With PBEsol, we obtain for the Si(001) slab with an additional 2 Cl and 2 Ge (model 318636) a relative energy (starting structure = 0) of -1.19 eV.